Calculated properties

At the hybrid DFT (HSE06) level, Ti2Te3 [R-3] (+1.5% biaxial strain in the (10-10) plane) shows a V/N of 25 Å³/atom.
According to PET-MAD-S 1.6 (machine-learned potential), SrGeZnSb2 [No. 36] has a V/N of 27 Å³/atom.
At the DFT-PBEsol level, TiTaNb2W4 [C2/m] shows a V/N of 16 Å³/atom.
At the WC level, MgS2 [No. 166] shows a V/N of 20 Å³/atom.
At the PET-OMat-S (machine-learned potential) level, A15 V3Ga shows a V/N of 14 Å³/atom.
According to HSE06+D3(BJ), KrF3 [No. 14] has a V/N of 18 Å³/atom.
At the PET-OMat-S (machine-learned potential) level, Cu7Ru [No. 225] shows a V/N of 12 Å³/atom.
At the PET-OMat-S (machine-learned potential) level, ordered MgSn0.5Si0.5N2 [No. 121] (+0.5% uniaxial strain along [001]) shows a V/N of 12 Å³/atom.
According to DFT-PBEsol, W6PtRh [No. 123] (-2% uniaxial strain along [001]) has a V/N of 15 Å³/atom.
At the r²SCAN+D3(BJ) level, Kr [No. 225] (at 2 GPa) shows a V/N of 36 Å³/atom.
At the BEEF-vdW level, Sr2RuAlO6 [Fm-3m] (-1% biaxial strain in the (001) plane) (remark: not the ground state) shows a V/N of 12 Å³/atom.
At the DFT-PBEsol level, CuGe4Se3Te2 [No. 107] (at 1 GPa) shows a V/N of 22 Å³/atom.